substitutionally Re-doped HfS$_{2}$ (P-3m1, 4.17% of Hf sites, 6.2×10²⁰ cm⁻³), layered bulk crystal, periodic neutral dopants, pristine r2SCAN+rVV10 cell, no SOC | TASK on r2SCAN+rVV10 geometries (remark: not checked against measurements) | mean energy of the minority-spin Re d level in the conduction band relative to the VBM 1.97 eV | minimum energy of the minority-spin Re d band within the conduction band, measured from the valence-band edge 1.78 eV | E$_{top}$ of the minority-spin Re d conduction-band level − E$_{VBM}$ 2.04 eV | minority-spin Re d-level occupancy in the CB 0.0 % | fraction on the rhenium atom of the minority-spin Re d level in the conduction band 46 %
HCHO* dissociation to CH$_{2}$* + O* on CH$_{2}$CHCH$_{2}$/Ir(111) with 2.9 CH$_{2}$CHCH$_{2}$ species/nm², in-plane cell area 1.03 nm² | harmonic transition-state theory on rev-vdW-DF2 (remark: this method missed its lab check on clean surfaces' barriers; any barrier to entering the layer is left out) | log10 γ (reaction probability per gas-phase collision with the surface, no blocking by the layer, 300 °C) -4.3
amorphous indium-zinc oxide (1:2 In:Zn), O atom (bonded to 1 In and 3 Zn; 3.27 Å from the defect) at an O vacancy (charge +2; the missing O was bonded to 2 In and 2 Zn; nearest metals In at 2.4 Å, Zn at 2.5 Å, Zn at 2.7 Å, In at 2.8 Å and Zn at 2.9 Å) | HSE06 on r2SCAN geometries (remark: such values missed their lab check; a learned potential made the glass; includes a lasting rearrangement of the glass) | ¹⁷O NMR quadrupolar coupling parameter C_Q 2.47 MHz
monoclinic hafnium oxide, technetium atom occupying a hafnium lattice site, charge -2, spin 1/2, about C1 symmetry, nucleus: O with 3 Hf at 2.08 to 2.12 Å, 2.66 Å from the atom with the most spin | hybrid DFT (HSE06) | ¹⁷O A-tensor eigenvalue of smallest magnitude -27.5 MHz | ¹⁷O A-tensor eigenvalue of intermediate magnitude -27.6 MHz | ¹⁷O HFC principal value A$_{ii}$ (greatest in magnitude) -44.5 MHz | core spin-polarisation contribution to A$_{iso}$(¹⁷O) 3.94 MHz
reaction of Nb(NH$_{2}$)$_{2}$F$_{3}$ with NH$_{3}$ to form Nb(NH$_{2}$)$_{3}$F$_{2}$ and HF in the gas phase | ωB97X-D3(BJ) | entropy change of the reaction at 298 K and 1 bar -10.6 J/(mol K) | vibrational zero-point term in Δ$_{r}$H -4.2 kJ mol⁻¹
bare Cu(100) surface, Cl atom (in Cl2HSi; bonded to Si, and to Cu of the surface) of reacted SiHCl3 (split into Cl2HSi (on Cu) and Cl (on Cu)), surface concentration Γ = 0.99 nm⁻² | PBEsol ΔSCF on r2SCAN+rVV10 geometries (remark: not checked against measurements; other products may be lower) | Cl 2p3/2 BE shift (after adding the work function of the surface without adsorbates, reference: Cl attached to Si in SiHCl$_{3}$ vapor) -2.96 eV
adjacent Nb_Mo–O_Te complex in free-standing monolayer 2H-MoTe$_{2}$ | hybrid DFT (HSE06) (remark: such sites, shapes and spins missed their lab check) | shortest Nb–O interatomic distance at charge 0 1.98 Å | q$_{Bader}$(Nb), charge state 0 1.48 e | shortest O–Nb interatomic distance at charge 0 1.98 Å | q$_{Bader}$(O), charge state 0 -1.17 e | overall spin moment when the charge is -1 0.0 Bohr magnetons | shortest Nb–O interatomic distance at charge -1 2.03 Å
dimerized Si(100) (2×1) with a single Br chemisorbed on every dimer atom, one impact of a neutral 25 eV Ar atom, 0° incidence, aimed 0.1 Å from the midpoint of the widest opening between the uppermost atoms, line of flight 1.90 Å from a Si atom lying 1.2 Å beneath the top and 0.15 Å from another Si atom lying 2.5 Å beneath the top, T$_{slab}$ = 0 K, depths below the topmost host atom (negative above) | r2SCAN molecular dynamics (remark: one trajectory, not a mean) | ΔE$_{pot}$(t = 568 fs) 13.56 eV
intermediate along the IrCl(CO)$_{3}$ + SiHCl$_{3}$ → Ir(SiCl$_{3}$)(CO)$_{3}$ + HCl silylation pathway in the gas phase, singlet state, reacting bonds present: old Ir–Cl and new Ir–Si only | ωB97X-D3(BJ) | scissile Ir–Cl bond distance 2.43 Å | Mayer bond index of the Ir-Cl bond that the reaction cleaves 0.65 | scissile H–Si bond distance 2.70 Å | Mayer bond index of the H-Si bond that the reaction cleaves 0.05 | r(Ir–Si) for the bond made in the reaction 2.34 Å | Ir-Si Mayer bond order (bond formed by the reaction) 0.80
SnO2 (P42/mnm), rutile-type structure, in shear on (010) along [001], other stresses relaxed | DFT (r2SCAN) | shear stress (true) at 42% applied shear strain 23.1 GPa | shear stress (true) at 43.8% applied shear strain 23.1 GPa | shear stress (true) at 45.5% applied shear strain 23.0 GPa | shear stress (true) at 47.2% applied shear strain 22.6 GPa | shear stress (true) at 49% applied shear strain 21.7 GPa
α-cristobalite SiO$_{2}$(101) with a single-silanol density of 4.9 nm⁻², reaction O-La(iPrCp)2* + H2O + H2O → O-La(iPrCp)(OH)* + iPrCpH + H2O (co-reactant's ligand exchange; following O-H* + La(iPrCp)3 → O-La(iPrCp)2* + iPrCpH; the grafted La is bonded to two O and two OH of the surface), in-plane supercell area of 1.63 nm² | rev-vdW-DF2//r2SCAN+rVV10 (remark: r2SCAN+rVV10 missed its lab check on barriers; a higher saddle may lie on the way) | activation energy E$_{a}$ measured from the adsorbed state 1.38 eV | ΔE$_{TS}$ (vs. separated reactants) -0.24 eV | reverse barrier from the adsorbed products 0.77 eV | overall ΔE‡ including the desorption step (greatest rise from any state to any that follows it) 1.98 eV
a-Ta$_{2}$O$_{5}$ with 4.7 OH/nm², reaction O-Ti(OiPr)3* + H2O → O-Ti(OH)(OiPr)2* + iPrOH (co-reactant's ligand exchange; following O-H* + Ti(OiPr)4 → O-Ti(OiPr)3* + iPrOH; the grafted Ti is bonded to two O and one OH of the surface), A = 1.27 nm² per surface cell | transition-state theory on ωB97M-V//r2SCAN+rVV10 (remark: r2SCAN+rVV10 missed its lab check on barriers; one patch of a glass that a learned potential made; the barrier may be largely the molecule's release from another site; the products lie above the transition state) | log10 k$_{ads}$→TS (k in s⁻¹) at 300 °C 4.2 | log10 k$_{ads}$→TS (k in s⁻¹) at 400 °C 5.4
molybdenum (Mo) (Im$\bar{3}$m), Ag randomly substituted for Mo, c = 6.0/100 per lattice site, no phonons, direction-averaged | LDA + Kubo-Greenwood on PBEsol geometries | ρ$_{res}$ 36.9 μΩ cm | specific residual resistivity of the defects ρ$_{0}$/c 6.1 μΩ cm per % of sites
diniobium nitride (Nb$_{2}$N) (P$\bar{3}$1m), solute Pd atoms, element-rich limits at μ$_{i}$ = μ$_{i}$(pure element) or where a vacancy formation energy reaches zero, other compounds neglected | DFT (r2SCAN) (remark: not checked against measurements; a lower, disordered structure isn't counted; this route is in doubt) | activation energy for interstitial diffusion at equilibrium under Nb-rich conditions, referenced to the most stable site 3.98 eV | activation energy for interstitial diffusion at equilibrium under N-rich conditions, referenced to the most stable site 5.56 eV
Ti2AlC (P63/mmc), F trapped at a vacancy of Al | RPBE on rescaled r2SCAN geometries (remark: not checked against measurements) | log₁₀(N$_{vac}$/N$_{host}$) for a trapped F fraction of 0.5 at T = 100 °C -22.9 | log₁₀(N$_{vac}$/N$_{host}$) for a trapped F fraction of 0.5 at T = 400 °C -12.8 | log₁₀(N$_{vac}$/N$_{host}$) for a trapped F fraction of 0.5 at T = 800 °C -8.2
clean niobium (110) surface, ordered monolayer of the thiol C12H26S (R-SH → RS* + ½ H2, R = dodecyl), coverage 5.21 molecules nm⁻², 2 per surface cell | r2SCAN+rVV10 on rev-vdW-DF2 geometries (remark: this kind of calculation missed its lab check; such changes were mostly too negative) | coating-induced work function change -2.46 eV
reaction Al(Me-amd)(C2H5)2* → Al(C2H5)2* + Me-amd* on Al/Cu-terminated θ-CuAl2(101), Me-amd: N,N'-dimethylacetamidinate | optB88-vdW//rev-vdW-DF2 (remark: this method puts whole depositions too far uphill) | ΔE of reaction with adsorbates at infinite separation 0.20 eV
palladium monosilicide (PdSi) (Pnma), MnP structure with b < a < c, under uniaxial tensile stress in the [001] direction | DFT (r2SCAN) | ε$_{trans}$ (⊥ load, ⊥ [100]) at ε$_{axial}$ = +15% -10.9 % | ε$_{trans}$ (⊥ load, ⊥ [100]) at ε$_{axial}$ = +17.5% -12.4 % | ε$_{trans}$ (⊥ load, ⊥ [100]) at ε$_{axial}$ = +20% -14.1 %
interstitial Zn near the interface of amorphous SiO2 on amorphous InGaZnO4 (model 2), 0.7 Å into the amorphous SiO2 from interface 1, bonded to 4 O at charge +2, bonded to 4 O at charge 0, Fermi level at the VBM of amorphous InGaZnO4, against hcp Zn | HISS (remark: one site in one model; includes a wider rearrangement of the stack; not converged with the cell's size; a hybrid's energy for a metal is a doubtful reference; not checked against measurements) | formation energy of the defect with charge q = +2 -6.07 eV
a-Al$_{2}$O$_{3}$ on a-InGaZn$_{4}$O$_{7}$, O atom (bonded to 2 Al at 1.79 to 1.83 Å and 1 Zn at 2.11 Å; 4.1 Å from the defect's centre; 0.6 Å into the amorphous Al2O3 from the interface) at an O vacancy with 2 N in place of 2 O beside it (charge +2; 1.2 Å into the amorphous Al2O3 from the interface) in a stack | PBEsol ΔSCF on HSE06 geometries (remark: atoms' shifts narrowly missed their lab check; one small model of the interface; includes a wider rearrangement of the stack) | ΔE$_{B}$(O 1s) referenced to the average line position inside the a-Al$_{2}$O$_{3}$ layer without the defect 0.47 eV | initial-state O 1s CLS vs. the mean line of the defect-free a-Al$_{2}$O$_{3}$ interior 1.02 eV | final-state shift ΔE$_{FS}$(O 1s) vs. the mean line inside a-Al$_{2}$O$_{3}$ without the defect -0.55 eV
hydroxylated anatase TiO$_{2}$(001) at a terminal OH coverage of 4.7 nm⁻², C atom (in C11H19O2Ti; bonded to 3 H and O) of the adsorbed product of the step O-Ti(C5Me5)(OMe)2* + H2O → O-Ti(C5Me5)(OH)(OMe)* + MeOH (earlier: Ti(C5Me5)(OMe)3 binds at O-H and loses OMe as MeOH), surface concentration Γ = 0.78 nm⁻² | r2SCAN on r2SCAN+rVV10 geometries (remark: the real surface's full reconstruction is left out; the product may have lower forms) | ground-state partial charge on C from Bader analysis 0.50 e | Bader charge of C with the core hole (hole charge included) -0.55 e | increase in the adsorbate's Bader electron population with the core hole (an overestimate of the charge transfer) 0.14
individual Cl atom on the (110) surface of Ag | r2SCAN+rVV10 | d$_{TS}$(ad–Ag), shortest, lowest-barrier hop 2.57 Å | vertical distance above the clean surface's outermost atom at the saddle of the minimum-barrier hop 1.65 Å | atoms-in-molecules (AIM) charge at the saddle point of the minimum-barrier hop -0.59 e | abs(m$_{s}$) of the adatom from Hirshfeld partitioning, saddle point of the lowest-barrier hop 0.00 Bohr magnetons
zinc-blende ZnS, sulfur antisite on the zinc site, lowest-energy configuration for each charge state | hybrid DFT (HSE06) (remark: not checked against measurements) | charge-state transition level (0/+) referenced to the VBM 0.74 eV | pressure derivative of the (+1/0) level position above the valence-band maximum -36 meV/GPa | pressure coefficient of the energy separation from the (+1/0) level up to the CBM 99 meV/GPa
alpha-quartz GeO2 (P3121), Hf migration by the interstitial mechanism, path: the lowest for long-range travel along one line, charge +4 | DFT (r2SCAN) (remark: a rival form or path lies close; not checked against measurements) | lowest eigenvalue of the saddle-point elastic dipole tensor relative to the orientation-averaged ground state (positive for lattice expansion) -4.3 eV | intermediate principal value of the saddle-point elastic dipole tensor relative to the orientation-averaged ground state (positive = expansive) -1.1 eV | largest eigenvalue of ΔP$_{ij}$ = P$_{ij}$(saddle) − ⟨P$_{ij}$(ground state)⟩ averaged over orientations (positive for lattice expansion) 7.3 eV
bare hexagonal La2O3(0001), F atom (bonded to 2 La of the surface) of reacted SF6 (split into F4S (on La) and 2 × F (on La)), coverage 0.83 per nm² | r2SCAN+rVV10 (remark: other products may be lower) | fluorine–lanthanum bond distance to the surface 2.49 Å | vertical position with respect to the top non-H surface atom prior to adsorption 0.8 Å
cleavage of SiF$_{3}$-SiH$_{2}$BH$_{3}$⁻ at its Si-Si bond by OH⁻ in water, as a cluster model for boron-doped silicon, plus 3 explicit H2O, etchant conc. 1 M, proceeding associatively | r2SCAN-D4/SMD//B3LYP-D4 (remark: this method missed its lab check; continuum solvation is poor at so high a charge) | ΔG‡ at 25 °C (maximum rise in G from the reactants or any prior minimum) 115.3 kJ mol⁻¹ | log10 of the Eyring rate constant per bond (s⁻¹) at 25 °C and 1 M etchant -7.4
slab model of the orthorhombic Pca21 ZrO$_{2}$ (010) surface (free-standing, 2 cation layers), c as the polar axis, unpassivated | HSE06 on r2SCAN+rVV10 geometries (remark: not checked against measurements; it may have no barrier to the lower form; only metastable; the k-mesh can miss a band edge) | electron affinity referenced to the mean vacuum level of the two surfaces 3.00 eV
a Ge vacancy near the interface of SiO2 on relaxed Si0.25Ge0.75(001), 2.1 Å into the Si0.25Ge0.75 from interface 2, at a site bonded to 2 Ge + 2 Si | hybrid DFT (HSE06) (remark: one site in one model; the carrier is trapped on other atoms nearby) | net spin magnetic moment in charge state -1 1 Bohr magnetons | min. Si-Ge distance across vacancy (charge state -1) 2.49 Å | maximum on-site spin moment from Hirshfeld partitioning, on Ge, charge state -1 0.39 Bohr magnetons
zinc oxide (ZnO), nitrogen–vacancy complex (N$_{O}$–V$_{Zn}$), total spin moment of 1 μB in the +2 charge state and 2 μB in the +1 charge state | DD-r2SCAN (remark: one charge is never the lowest (negative U); the same atoms are lower as another defect; it has rearranged away from the named sites; the carrier changes its orbital on the way; one vibration describes it poorly; from an extrapolated curve; such barriers missed their lab check, and real ones can be far lower) | classical electron capture barrier at charge +2 from the configuration coordinate diagram 1.33 eV | ΔE$_{b}$ for e⁻ capture (Marcus), initial charge state +2 0.22 eV | nonradiative hole capture barrier in the Marcus approximation, charge state +1 before capture 0.19 eV
zinc blende polymorph of Al$_{0.75}$Sc$_{0.25}$N with an anion-site As fraction of 2.08%, unstressed, disorder represented by a single Al$_{36}$Sc$_{12}$N$_{47}$As quasirandom cell | DFT (r2SCAN) (remark: not checked against measurements) | energy relative to the wurtzite phase 99.8 meV per formula unit
one Mo atom adsorbed on the Al(111) slab with an applied equibiaxial tensile strain of 1.5% | transition-state theory on r2SCAN+rVV10 (remark: not checked against measurements; functionals disagree on its spin) | k$_{hop}$ per path along the easiest direction (T = 25 °C) 4.4e+10 s⁻¹ | k$_{hop}$ per path along the easiest direction (T = 100 °C) 1.1e+11 s⁻¹
β-Ga2O3 (C2/m), Fe on Ga's site next to Sn on Ga's site, charge +1, spin 5/2, on the Ga site with 6 O at a mean 2.00 Å and the Ga site with 6 O at a mean 2.00 Å, about C1 symmetry, nucleus: O with 2 Ga at 1.84 Å and 1 Fe at 1.93 Å, 1.93 Å from the atom with the most spin | r2SCAN on HSE06 geometries (remark: in a test radical the isotropic part was over 25% off the all-electron value) | ¹⁷O Fermi contact term -18.8 MHz | axial component of the ¹⁷O hyperfine tensor, (A∥ − A$_{iso}$)/2 -1.87 MHz